Relaxed structures from a DFT study of interstitial Co in Al7BN8 (Cm)

They can include metastable forms and reference structures, such as a clean host or a free molecule. Learned potentials proposed many of the starting structures, and made any amorphous part.

A periodic cell (Al42B6CoN48, charge +2, net moment 1 μB), relaxed in HSE06 with forces of up to 0.14 eV/Å left:
97
Lattice="9.7657 0 0.0055 4.8829 -9.1373 0.0027 -0.0177 0 -10.5579" pbc="T T T"
Al 9.895 -9.135 -10.542
N 12.916 -6.088 -10.535
N 8.003 -3.062 -10.468
Al 9.884 -3.051 -10.515
Al 7.384 -7.692 -9.686
Al 12.273 -7.571 -9.652
Al 2.485 -4.603 -9.673
Al 7.384 -4.616 -9.65
Al 2.472 -1.508 -9.663
N 5.505 -7.631 -9.636
N 10.392 -7.591 -9.64
N 10.385 -4.605 -9.647
N 5.499 -4.536 -9.647
N 5.477 -1.546 -9.632
Al 7.35 -1.547 -9.64
N 10.354 -1.495 -9.622
N 7.963 -7.969 -7.85
Al 4.981 -7.589 -7.869
Al 9.884 -7.643 -7.877
N 7.991 -4.877 -7.897
Al 4.901 -4.568 -7.929
Al 9.844 -4.63 -7.874
Al 4.883 -1.436 -7.89
N 12.841 -7.435 -7.783
N 3.036 -4.697 -7.8
N 7.894 -1.564 -7.753
Al 9.848 -1.527 -7.847
N 2.994 -1.449 -7.796
Al 7.496 -6.447 -7.055
N 5.704 -9.13 -7.01
N 10.439 -9.128 -6.977
N 10.631 -6.117 -7.006
B 12.236 -6.092 -6.991
N 5.628 -6.024 -6.978
Al 2.46 -3.075 -6.986
N 10.38 -3.076 -7.016
N 5.697 -2.893 -6.973
B 2.461 -0.086 -7.026
Al 12.269 -9.021 -6.942
B 7.2 -2.494 -6.824
Co 6.799 -4.489 -6.319
N 7.828 -2.967 -5.458
N 12.752 -6.079 -5.39
N 2.974 -0.02 -5.405
Al 5.011 -9.134 -5.25
Al 9.755 -9.118 -5.266
Al 4.864 -6.107 -5.261
N 8.012 -6.106 -5.276
Al 9.919 -6.097 -5.265
N 3.092 -3.053 -5.252
Al 9.767 -3.026 -5.298
N 12.896 -9.123 -5.225
Al 4.929 -2.968 -5.201
N 5.499 -7.582 -4.356
N 5.6 -4.556 -4.448
Al 2.458 -4.54 -4.359
N 10.318 -4.53 -4.353
Al 2.472 -1.555 -4.353
N 10.356 -1.548 -4.353
Al 7.377 -7.613 -4.347
N 10.381 -7.628 -4.349
Al 12.262 -7.633 -4.331
N 5.483 -1.466 -4.324
Al 7.352 -1.428 -4.282
Al 7.485 -4.676 -4.169
Al 4.963 -7.633 -2.57
Al 9.856 -7.601 -2.567
Al 4.976 -4.556 -2.594
N 3.065 -4.463 -2.555
Al 9.848 -1.512 -2.559
N 12.815 -7.759 -2.499
N 7.934 -7.489 -2.522
Al 9.891 -4.572 -2.534
N 3.035 -1.667 -2.518
Al 4.951 -1.524 -2.548
N 7.931 -1.4 -2.479
N 7.974 -4.697 -2.422
N 5.734 -6.086 -1.76
N 5.556 -9.136 -1.71
N 10.609 -9.134 -1.727
B 12.231 -9.128 -1.695
B 7.362 -6.132 -1.688
N 10.46 -6.097 -1.711
Al 12.296 -6.1 -1.7
N 5.56 -3.051 -1.726
B 2.463 -3.012 -1.707
N 10.613 -3.035 -1.717
Al 2.509 -0.009 -1.711
Al 7.398 -3.036 -1.643
N 7.874 -6.141 -0.156
N 2.99 -3.049 -0.142
N 7.871 -0.002 -0.108
Al 5.038 -6.09 0.003
Al 9.781 -6.101 -0.005
Al 4.887 -3.043 -0.012
Al 0.004 0.001 0.001
N 3.155 -0.035 0.001

A periodic cell (Al42B6CoN48, charge +1, net moment 2 μB), relaxed in HSE06 with forces of up to 0.14 eV/Å left:
97
Lattice="9.7657 0 0.0055 4.8829 -9.1373 0.0027 -0.0177 0 -10.5579" pbc="T T T"
N 12.893 -6.092 -10.53
Al 9.884 -3.031 -10.542
Al 5.001 -0.015 -10.545
Al 12.244 -7.69 -9.774
Al 2.479 -4.494 -9.779
N 5.559 -7.65 -9.731
Al 7.411 -7.634 -9.704
Al 7.412 -4.551 -9.704
N 5.559 -4.534 -9.731
Al 7.371 -1.581 -9.651
Al 2.488 -1.466 -9.654
N 10.369 -7.592 -9.617
N 10.369 -4.592 -9.618
N 5.485 -1.555 -9.634
N 10.368 -1.491 -9.631
N 12.993 -7.957 -8.079
N 3.229 -4.226 -8.085
Al 5.097 -7.771 -7.964
Al 5.098 -4.413 -7.964
Al 9.787 -7.643 -7.85
Al 9.787 -4.541 -7.851
Al 9.821 -1.558 -7.86
Al 4.938 -1.489 -7.862
N 7.875 -7.707 -7.817
Co 3.274 -6.091 -7.844
N 7.875 -4.479 -7.817
N 7.915 -1.744 -7.79
N 3.031 -1.303 -7.792
N 5.375 -6.092 -7.082
N 10.418 -9.119 -6.989
Al 7.294 -6.093 -7.007
N 10.417 -3.065 -6.989
N 5.742 -2.989 -6.995
B 7.338 -3.021 -6.988
Al 2.491 -2.937 -7.015
N 0.859 -0.057 -6.998
Al 7.374 -0.109 -7.012
B 2.455 -0.024 -6.991
N 10.456 -6.091 -6.845
B 11.834 -6.092 -6.417
N 7.845 -9.127 -5.409
N 7.845 -3.058 -5.41
N 12.856 -9.134 -5.267
Al 4.822 -6.093 -5.29
N 7.873 -6.092 -5.258
N 3.09 -3.05 -5.273
Al 4.97 -3.038 -5.27
Al 9.734 -3.045 -5.276
Al 0.088 -0.009 -5.273
Al 4.851 -0.002 -5.278
N 12.612 -6.092 -5.195
Al 9.706 -6.092 -5.11
N 5.428 -7.588 -4.385
Al 7.309 -7.6 -4.364
N 5.428 -4.596 -4.385
Al 7.308 -4.584 -4.364
Al 2.469 -1.539 -4.387
N 5.472 -1.499 -4.374
Al 7.352 -1.509 -4.384
N 10.355 -1.548 -4.371
Al 12.182 -7.728 -4.268
N 10.309 -7.648 -4.323
Al 2.416 -4.456 -4.273
N 10.31 -4.535 -4.322
Al 4.937 -7.634 -2.588
Al 4.938 -4.55 -2.588
N 3.02 -1.641 -2.56
Al 4.937 -1.529 -2.598
Al 9.819 -1.518 -2.595
N 7.903 -1.406 -2.557
N 12.786 -7.769 -2.491
Al 9.799 -7.615 -2.542
N 7.888 -7.479 -2.533
N 7.887 -4.706 -2.533
Al 9.799 -4.569 -2.542
N 3.022 -4.415 -2.496
N 5.697 -6.092 -1.773
N 0.655 -0.011 -1.751
B 7.329 -6.093 -1.75
N 10.425 -6.091 -1.716
Al 12.263 -6.092 -1.71
B 2.455 -3.005 -1.739
N 5.538 -3.035 -1.747
Al 7.373 -3.043 -1.72
N 10.581 -3.036 -1.738
Al 2.49 -0.004 -1.723
N 5.698 -0.01 -1.742
B 7.338 -0.042 -1.736
N 7.899 -6.092 -0.169
N 2.979 -2.982 -0.213
N 7.861 -0.065 -0.21
Al 5.046 -6.092 -0.012
Al 9.786 -6.092 0.001
Al 4.885 -3.034 -0.035
N 8.04 -3.045 -0.005
N 3.157 -0.002 -0.007
Al 9.768 -0.013 -0.032

A periodic cell (Al42B6CoN48, net moment 1 μB), relaxed in HSE06:
97
Lattice="9.7657 0 0.0055 4.8829 -9.1373 0.0027 -0.0177 0 -10.5579" pbc="T T T"
N 12.899 -6.092 -10.523
Al 9.879 -3.029 -10.538
Al 4.997 -0.017 -10.541
Al 12.245 -7.704 -9.773
Al 2.479 -4.48 -9.777
N 5.566 -7.646 -9.72
Al 7.414 -7.635 -9.684
N 5.566 -4.538 -9.72
Al 7.414 -4.549 -9.684
N 10.366 -7.595 -9.623
N 10.365 -4.588 -9.623
N 5.483 -1.556 -9.632
Al 7.371 -1.574 -9.643
Al 2.487 -1.473 -9.646
N 10.366 -1.49 -9.629
N 12.99 -8.036 -8.13
N 3.225 -4.151 -8.133
Al 5.04 -7.734 -7.954
Co 12.889 -6.093 -7.965
Al 5.041 -4.451 -7.954
Al 4.934 -1.504 -7.857
Al 9.817 -1.543 -7.855
N 7.894 -7.704 -7.808
Al 9.813 -7.63 -7.836
Al 9.812 -4.554 -7.836
N 7.893 -4.481 -7.807
N 7.911 -1.763 -7.784
N 3.027 -1.284 -7.787
N 5.398 -6.093 -7.063
N 10.418 -9.131 -6.986
Al 7.299 -6.093 -6.996
N 10.418 -3.053 -6.986
N 5.74 -3.013 -7.001
B 7.339 -3.044 -6.998
Al 2.493 -2.931 -7.018
Al 7.376 -0.117 -7.016
N 0.857 -0.033 -7.003
B 2.455 -0.003 -7
N 10.465 -6.09 -6.842
B 11.925 -6.092 -6.476
N 7.846 -9.122 -5.402
N 7.846 -3.063 -5.402
N 12.858 -9.135 -5.266
Al 4.799 -6.093 -5.299
N 3.093 -3.049 -5.271
Al 4.975 -3.046 -5.275
Al 9.735 -3.046 -5.276
Al 0.092 0 -5.278
Al 4.852 -0.001 -5.278
N 7.892 -6.092 -5.247
N 12.62 -6.092 -5.163
Al 9.735 -6.092 -5.128
N 5.433 -7.586 -4.378
Al 7.313 -7.594 -4.361
N 5.433 -4.598 -4.379
Al 7.312 -4.59 -4.361
Al 2.469 -1.537 -4.392
N 5.472 -1.504 -4.374
Al 7.353 -1.511 -4.389
N 10.354 -1.543 -4.372
N 10.312 -7.653 -4.318
Al 12.188 -7.714 -4.276
Al 2.422 -4.47 -4.281
N 10.312 -4.53 -4.318
Al 4.937 -7.632 -2.586
Al 4.937 -4.552 -2.586
N 3.019 -1.635 -2.564
Al 4.936 -1.532 -2.598
Al 9.819 -1.515 -2.595
N 7.903 -1.412 -2.562
N 12.785 -7.773 -2.49
Al 9.801 -7.615 -2.543
N 7.889 -7.478 -2.524
N 7.889 -4.706 -2.525
Al 9.801 -4.569 -2.543
N 3.02 -4.411 -2.495
N 5.698 -6.092 -1.765
B 7.33 -6.092 -1.739
N 10.428 -6.091 -1.713
Al 12.268 -6.092 -1.706
B 2.456 -3.002 -1.741
N 5.535 -3.037 -1.74
Al 7.371 -3.044 -1.715
N 10.575 -3.033 -1.738
N 0.652 -0.009 -1.743
Al 2.488 -0.002 -1.718
N 5.693 -0.013 -1.742
B 7.339 -0.045 -1.739
N 7.9 -6.092 -0.161
N 2.975 -2.975 -0.233
N 7.857 -0.072 -0.231
Al 5.05 -6.092 0.001
Al 9.786 -6.092 0.006
Al 4.881 -3.042 -0.021
N 8.035 -3.043 0
N 3.152 -0.004 -0.002
Al 9.764 -0.004 -0.018

A periodic cell (Al42B6CoN48, charge +2, net moment 1 μB), relaxed in DD-RSH-CAM with forces of up to 0.23 eV/Å left:
97
Lattice="9.7657 0 0.0055 4.8829 -9.1373 0.0027 -0.0177 0 -10.5579" pbc="T T T"
N 12.916 -6.091 -10.538
N 8.002 -3.062 -10.468
Al 9.884 -3.051 -10.514
Al 5.008 0.001 -10.541
Al 7.382 -7.695 -9.689
Al 12.267 -7.568 -9.653
Al 2.488 -4.603 -9.682
Al 7.394 -4.628 -9.659
N 10.397 -4.605 -9.661
Al 2.471 -1.509 -9.664
N 5.504 -7.633 -9.635
N 10.388 -7.593 -9.639
N 5.503 -4.542 -9.649
N 5.477 -1.546 -9.626
Al 7.348 -1.549 -9.638
N 10.352 -1.495 -9.621
N 7.96 -7.979 -7.85
Al 4.977 -7.594 -7.867
Al 9.881 -7.645 -7.877
N 8.026 -4.93 -7.944
Al 4.894 -4.593 -7.941
Al 9.853 -4.642 -7.892
Al 4.887 -1.442 -7.883
N 12.839 -7.439 -7.785
N 3.036 -4.696 -7.804
N 2.998 -1.456 -7.795
Al 9.854 -1.533 -7.845
N 7.896 -1.546 -7.746
Al 7.489 -6.452 -7.079
N 5.7 -9.136 -7.007
N 10.435 -9.128 -6.974
N 10.633 -6.12 -7.003
B 12.234 -6.096 -6.992
N 5.615 -6.037 -6.977
Al 2.459 -3.079 -6.985
N 10.379 -3.086 -7.016
N 5.722 -2.894 -6.961
B 2.46 -0.091 -7.028
Al 12.262 -9.009 -6.936
B 7.213 -2.45 -6.807
Co 6.823 -4.487 -6.332
N 7.839 -2.931 -5.455
N 12.751 -6.076 -5.389
N 2.977 -0.019 -5.405
Al 9.753 -9.115 -5.262
Al 4.861 -6.107 -5.255
N 7.994 -6.086 -5.287
Al 9.911 -6.09 -5.265
N 3.096 -3.052 -5.254
Al 9.768 -3.021 -5.295
Al 5.01 -9.131 -5.246
N 12.893 -9.11 -5.223
Al 4.934 -2.97 -5.186
N 5.502 -7.581 -4.356
Al 7.377 -7.61 -4.356
N 10.377 -7.622 -4.352
N 5.587 -4.558 -4.422
Al 2.463 -4.537 -4.357
N 10.323 -4.528 -4.357
Al 2.474 -1.555 -4.354
N 10.362 -1.543 -4.353
Al 12.258 -7.625 -4.327
N 5.485 -1.462 -4.321
Al 7.355 -1.414 -4.276
Al 7.467 -4.674 -4.154
Al 4.963 -7.634 -2.572
Al 9.854 -7.598 -2.571
Al 4.969 -4.553 -2.583
Al 9.851 -1.509 -2.562
N 12.813 -7.755 -2.496
N 7.932 -7.494 -2.53
Al 9.894 -4.571 -2.539
N 3.061 -4.465 -2.55
N 3.037 -1.665 -2.518
Al 4.953 -1.523 -2.545
N 7.935 -1.399 -2.477
N 7.976 -4.692 -2.421
N 5.729 -6.088 -1.757
N 5.554 -9.135 -1.709
N 10.606 -9.131 -1.723
B 12.228 -9.127 -1.69
B 7.359 -6.14 -1.689
N 10.454 -6.096 -1.713
Al 12.287 -6.1 -1.698
B 2.46 -3.011 -1.705
N 5.559 -3.048 -1.72
N 10.609 -3.033 -1.716
Al 2.505 -0.011 -1.711
Al 7.395 -3.034 -1.642
N 7.874 -6.15 -0.17
N 2.994 -3.047 -0.141
N 7.871 -0.002 -0.102
Al 5.037 -6.094 0.003
Al 9.779 -6.102 -0.006
Al 4.89 -3.044 -0.007
Al 0.003 0 0
N 3.152 -0.037 -0.001

A periodic cell (Al42B6CoN48, charge +2, net moment 3 μB), relaxed in DD-RSH-CAM with forces of up to 0.24 eV/Å left:
97
Lattice="9.7657 0 0.0055 4.8829 -9.1373 0.0027 -0.0177 0 -10.5579" pbc="T T T"
Al -0.016 -0.001 -10.556
N 12.916 -6.094 -10.535
N 8.002 -3.063 -10.463
Al 9.885 -3.052 -10.516
Al 5.008 -0.001 -10.54
Al 7.382 -7.701 -9.692
Al 12.262 -7.571 -9.652
Al 2.487 -4.602 -9.688
Al 7.393 -4.639 -9.676
N 10.402 -4.605 -9.669
Al 2.473 -1.512 -9.663
N 5.504 -7.637 -9.633
N 10.383 -7.594 -9.639
N 5.501 -4.548 -9.648
N 5.479 -1.548 -9.623
Al 7.349 -1.547 -9.634
N 10.353 -1.498 -9.62
N 8.045 -4.991 -7.988
N 7.959 -8 -7.854
Al 9.877 -7.65 -7.877
Al 4.963 -7.611 -7.868
Al 9.86 -4.657 -7.903
Al 4.88 -4.627 -7.946
Al 4.891 -1.451 -7.879
N 12.828 -7.437 -7.788
N 3.028 -4.698 -7.808
N 2.999 -1.469 -7.794
Al 9.855 -1.534 -7.843
N 7.901 -1.533 -7.74
Al 7.466 -6.484 -7.088
N 10.436 -9.134 -6.973
N 5.598 -6.068 -6.989
N 10.632 -6.127 -7.003
B 12.229 -6.098 -6.989
Al 2.453 -3.086 -6.982
N 10.368 -3.094 -7.018
N 5.741 -2.902 -6.95
B 2.465 -0.101 -7.029
N 0.82 -0.008 -7.009
Al 12.26 -8.997 -6.932
B 7.222 -2.407 -6.777
Co 6.902 -4.464 -6.391
N 12.753 -6.069 -5.385
N 7.85 -2.884 -5.428
N 2.98 -0.011 -5.404
Al 9.755 -9.113 -5.262
Al 4.868 -6.103 -5.261
N 7.98 -6.064 -5.299
Al 9.907 -6.078 -5.27
N 3.099 -3.046 -5.253
Al 9.772 -3.009 -5.287
Al 5.01 -9.127 -5.246
N 12.893 -9.095 -5.219
Al 4.939 -2.974 -5.176
N 5.5 -7.578 -4.356
Al 7.371 -7.602 -4.358
N 10.369 -7.611 -4.356
N 5.577 -4.557 -4.405
Al 2.461 -4.531 -4.357
N 10.32 -4.521 -4.354
Al 2.478 -1.548 -4.354
Al 12.253 -7.614 -4.329
N 5.482 -1.457 -4.316
N 10.369 -1.535 -4.348
Al 7.356 -1.397 -4.267
Al 7.446 -4.67 -4.138
Al 4.963 -7.633 -2.572
Al 9.853 -7.595 -2.572
Al 4.964 -4.553 -2.575
Al 9.852 -1.507 -2.559
N 12.812 -7.75 -2.498
N 7.931 -7.491 -2.535
Al 9.893 -4.569 -2.536
N 3.055 -4.461 -2.546
N 3.037 -1.664 -2.519
Al 4.951 -1.521 -2.542
N 7.935 -1.392 -2.473
N 7.976 -4.688 -2.417
N 5.728 -6.09 -1.756
N 5.554 -9.133 -1.707
N 10.606 -9.129 -1.723
B 12.229 -9.124 -1.69
B 7.359 -6.145 -1.687
N 10.454 -6.095 -1.714
Al 12.287 -6.098 -1.694
B 2.463 -3.013 -1.706
N 5.561 -3.045 -1.717
N 10.611 -3.03 -1.716
Al 2.505 -0.011 -1.712
Al 7.398 -3.028 -1.638
N 7.871 -6.157 -0.18
N 2.999 -3.048 -0.141
N 7.869 0 -0.103
Al 5.035 -6.102 0.001
Al 9.777 -6.103 -0.008
Al 4.892 -3.045 -0.004
N 3.153 -0.041 -0.003

A periodic cell (Al42B6CoN48, charge +1, net moment 2 μB), relaxed in DD-RSH-CAM:
97
Lattice="9.7657 0 0.0055 4.8829 -9.1373 0.0027 -0.0177 0 -10.5579" pbc="T T T"
N 12.89 -6.092 -10.518
Al 9.88 -3.03 -10.539
Al 4.997 -0.017 -10.542
Al 12.246 -7.704 -9.777
Al 2.48 -4.481 -9.782
N 5.562 -7.646 -9.73
Al 7.412 -7.634 -9.705
Al 7.413 -4.552 -9.706
N 5.563 -4.537 -9.73
Al 7.371 -1.583 -9.651
Al 2.488 -1.465 -9.653
N 10.371 -7.592 -9.619
N 10.371 -4.591 -9.618
N 5.486 -1.556 -9.634
N 10.368 -1.49 -9.631
N 13.007 -7.981 -8.102
N 3.243 -4.203 -8.108
Al 5.103 -7.78 -7.965
Al 5.104 -4.403 -7.965
Al 9.783 -7.646 -7.851
Co 3.282 -6.091 -7.859
Al 9.783 -4.539 -7.851
Al 9.823 -1.562 -7.859
Al 4.94 -1.484 -7.862
N 7.873 -7.705 -7.816
N 7.874 -4.482 -7.817
N 7.916 -1.747 -7.788
N 3.033 -1.302 -7.79
N 5.373 -6.092 -7.083
N 10.421 -9.116 -6.988
Al 7.293 -6.093 -7.005
N 10.421 -3.068 -6.988
N 5.743 -2.985 -6.992
B 7.338 -3.017 -6.985
Al 2.495 -2.94 -7.02
N 0.858 -0.059 -6.995
Al 7.378 -0.107 -7.018
B 2.454 -0.03 -6.989
N 10.437 -6.091 -6.834
B 11.807 -6.093 -6.397
N 7.848 -9.127 -5.406
N 7.848 -3.058 -5.406
N 12.854 -9.132 -5.269
Al 4.823 -6.092 -5.287
N 7.869 -6.092 -5.255
N 3.088 -3.051 -5.275
Al 4.969 -3.037 -5.269
Al 9.736 -3.046 -5.275
Al 0.086 -0.01 -5.271
Al 4.853 -0.001 -5.278
N 12.606 -6.093 -5.191
Al 9.698 -6.091 -5.103
N 5.427 -7.59 -4.385
Al 7.305 -7.6 -4.364
N 5.427 -4.593 -4.384
Al 7.305 -4.585 -4.365
Al 2.469 -1.539 -4.389
N 5.474 -1.499 -4.375
Al 7.352 -1.508 -4.386
N 10.356 -1.548 -4.373
Al 12.181 -7.727 -4.266
N 10.309 -7.648 -4.321
Al 2.416 -4.457 -4.272
N 10.309 -4.535 -4.32
Al 4.937 -7.635 -2.589
Al 4.938 -4.548 -2.588
N 3.021 -1.639 -2.561
Al 4.938 -1.531 -2.6
Al 9.822 -1.515 -2.598
N 7.905 -1.41 -2.559
N 12.786 -7.767 -2.491
Al 9.801 -7.613 -2.542
N 7.89 -7.483 -2.533
N 7.888 -4.703 -2.533
Al 9.801 -4.57 -2.541
N 3.022 -4.419 -2.497
N 5.695 -6.091 -1.773
B 7.33 -6.093 -1.752
N 10.426 -6.091 -1.712
Al 12.263 -6.093 -1.705
B 2.455 -3.003 -1.739
N 5.536 -3.035 -1.747
Al 7.369 -3.043 -1.72
N 10.578 -3.034 -1.736
N 0.654 -0.01 -1.75
Al 2.486 -0.005 -1.723
N 5.695 -0.01 -1.738
B 7.338 -0.046 -1.736
N 7.899 -6.093 -0.168
N 2.98 -2.979 -0.219
N 7.863 -0.069 -0.217
Al 5.049 -6.091 -0.014
Al 9.785 -6.092 0.004
Al 4.887 -3.035 -0.034
N 8.038 -3.045 -0.006
N 3.155 -0.001 -0.008
Al 9.77 -0.011 -0.032

A periodic cell (Al42B6CoN48, net moment 1 μB), relaxed in DD-RSH-CAM with forces of up to 0.15 eV/Å left:
97
Lattice="9.7657 0 0.0055 4.8829 -9.1373 0.0027 -0.0177 0 -10.5579" pbc="T T T"
Al 9.776 -6.093 -10.548
N 12.898 -6.091 -10.509
Al 9.877 -3.029 -10.535
Al 4.994 -0.018 -10.539
Al 12.25 -7.724 -9.779
Al 2.484 -4.46 -9.783
N 5.566 -7.647 -9.722
Al 7.412 -7.633 -9.686
Al 7.412 -4.55 -9.686
N 5.566 -4.537 -9.723
N 10.371 -7.598 -9.619
N 10.37 -4.586 -9.619
N 5.484 -1.555 -9.631
Al 7.371 -1.578 -9.644
Al 2.487 -1.469 -9.647
N 10.367 -1.491 -9.628
N 3.239 -4.119 -8.153
N 13.004 -8.066 -8.15
Al 5.044 -7.744 -7.956
Co 12.912 -6.093 -8.016
Al 5.045 -4.44 -7.957
Al 4.934 -1.501 -7.857
Al 9.817 -1.546 -7.854
N 7.891 -7.702 -7.809
Al 9.809 -7.632 -7.832
Al 9.809 -4.553 -7.832
N 7.891 -4.483 -7.809
N 7.91 -1.766 -7.783
N 3.027 -1.282 -7.786
N 5.4 -6.092 -7.069
N 10.42 -9.132 -6.987
Al 7.299 -6.093 -6.992
N 10.42 -3.053 -6.987
N 5.741 -3.011 -7
B 7.339 -3.042 -6.995
Al 2.496 -2.929 -7.022
Al 7.38 -0.117 -7.02
N 0.858 -0.036 -7.003
B 2.455 -0.005 -6.998
N 10.447 -6.091 -6.825
B 11.903 -6.091 -6.461
N 7.85 -9.123 -5.398
N 7.85 -3.062 -5.399
N 12.857 -9.135 -5.265
Al 4.795 -6.093 -5.303
N 3.092 -3.049 -5.271
Al 4.975 -3.046 -5.274
Al 9.739 -3.047 -5.276
Al 0.092 -0.001 -5.277
Al 4.855 0.001 -5.279
N 7.887 -6.092 -5.241
N 12.608 -6.091 -5.156
Al 9.726 -6.092 -5.119
N 5.43 -7.587 -4.378
Al 7.309 -7.594 -4.363
N 5.429 -4.598 -4.379
Al 7.308 -4.59 -4.362
Al 2.465 -1.538 -4.395
N 5.469 -1.504 -4.373
Al 7.349 -1.509 -4.392
N 10.352 -1.542 -4.371
N 10.309 -7.653 -4.311
Al 12.184 -7.714 -4.272
Al 2.418 -4.47 -4.277
N 10.308 -4.531 -4.311
Al 4.936 -7.632 -2.587
Al 4.936 -4.552 -2.587
N 3.019 -1.631 -2.569
Al 4.936 -1.532 -2.598
Al 9.819 -1.515 -2.595
N 7.902 -1.416 -2.566
N 12.783 -7.772 -2.489
Al 9.8 -7.614 -2.539
N 7.888 -7.48 -2.525
N 7.888 -4.703 -2.525
Al 9.8 -4.57 -2.539
N 3.018 -4.412 -2.494
N 5.698 -6.092 -1.765
B 7.333 -6.092 -1.736
N 10.43 -6.092 -1.711
Al 12.268 -6.092 -1.697
B 2.457 -2.998 -1.74
N 5.536 -3.037 -1.743
Al 7.369 -3.044 -1.714
N 10.574 -3.033 -1.735
N 0.653 -0.009 -1.746
Al 2.487 -0.002 -1.716
N 5.692 -0.014 -1.739
B 7.34 -0.049 -1.737
N 7.907 -6.092 -0.157
N 2.979 -2.969 -0.237
N 7.862 -0.079 -0.235
Al 5.055 -6.092 0
Al 4.886 -3.039 -0.024
N 8.034 -3.046 0.001
N 3.151 -0.001 -0.001
Al 9.769 -0.008 -0.022

A periodic cell (Al42B6CoN48, charge +3, net moment 4 μB), relaxed in HSE06 with forces of up to 0.22 eV/Å left:
97
Lattice="9.7657 0 0.0055 4.8829 -9.1373 0.0027 -0.0177 0 -10.5579" pbc="T T T"
N 12.912 -6.094 -10.537
N 8.004 -3.066 -10.457
Al 9.889 -3.05 -10.522
Al 5.012 -0.007 -10.543
Al 7.377 -7.706 -9.7
Al 12.261 -7.573 -9.656
Al 2.491 -4.601 -9.696
Al 7.369 -4.639 -9.737
N 10.393 -4.609 -9.665
Al 2.471 -1.513 -9.666
N 5.502 -7.638 -9.631
N 10.383 -7.596 -9.639
N 5.499 -4.548 -9.637
N 5.48 -1.556 -9.614
Al 7.351 -1.54 -9.639
N 10.351 -1.498 -9.618
N 8.048 -4.98 -7.969
N 7.973 -8.004 -7.872
Al 9.882 -7.658 -7.879
Al 4.951 -7.608 -7.878
Al 9.945 -4.653 -7.895
Al 4.864 -4.603 -7.933
Al 4.889 -1.449 -7.882
N 12.829 -7.423 -7.785
N 3.009 -4.697 -7.805
N 3.001 -1.464 -7.79
Al 9.855 -1.52 -7.846
N 7.9 -1.518 -7.745
N 5.71 -9.128 -7.006
Al 7.406 -6.598 -6.988
N 10.625 -6.137 -7
B 12.235 -6.101 -6.982
N 5.612 -6.034 -6.975
Al 2.457 -3.077 -6.976
N 10.365 -3.085 -7.015
N 5.77 -2.949 -6.953
B 2.465 -0.111 -7.029
N 5.554 -0.006 -6.971
Al 12.262 -8.984 -6.929
B 7.219 -2.373 -6.776
Co 7.09 -4.422 -6.587
N 7.834 -2.916 -5.46
N 7.856 -9.133 -5.407
N 12.744 -6.07 -5.393
Al 9.753 -9.117 -5.258
Al 9.92 -6.075 -5.261
N 7.978 -6.039 -5.299
N 3.102 -3.041 -5.254
Al 9.784 -3.014 -5.278
Al 5.01 -9.122 -5.244
N 12.894 -9.097 -5.218
Al 4.857 -6.086 -5.243
Al 4.945 -2.997 -5.165
N 5.502 -7.57 -4.357
N 10.361 -7.614 -4.353
N 5.542 -4.566 -4.372
Al 2.466 -4.53 -4.351
N 10.327 -4.521 -4.353
N 10.365 -1.534 -4.352
Al 7.369 -7.609 -4.327
Al 12.251 -7.611 -4.323
Al 2.48 -1.544 -4.348
N 5.49 -1.468 -4.324
Al 7.355 -1.385 -4.256
Al 7.387 -4.671 -4.141
Al 4.955 -7.629 -2.567
Al 9.851 -7.602 -2.564
Al 4.945 -4.557 -2.551
Al 9.852 -1.508 -2.557
N 12.807 -7.755 -2.497
N 7.929 -7.483 -2.526
Al 9.88 -4.566 -2.538
N 3.043 -4.454 -2.539
N 3.034 -1.668 -2.518
Al 4.948 -1.525 -2.541
N 7.936 -1.392 -2.469
N 7.964 -4.689 -2.425
N 5.556 -9.131 -1.709
N 10.608 -9.133 -1.726
B 12.229 -9.121 -1.69
N 5.729 -6.092 -1.747
B 7.353 -6.146 -1.69
N 10.45 -6.095 -1.719
Al 12.284 -6.097 -1.7
B 2.458 -3.013 -1.708
N 5.56 -3.047 -1.711
N 10.61 -3.03 -1.718
Al 2.508 -0.014 -1.713
Al 7.398 -3.026 -1.645
N 7.876 -6.16 -0.172
N 2.991 -3.047 -0.14
N 7.868 -0.001 -0.106
Al 5.026 -6.106 0.003
Al 9.783 -6.11 -0.015
Al 4.885 -3.041 -0.005
N 3.157 -0.045 -0.003
Al 9.766 -0.004 0.003
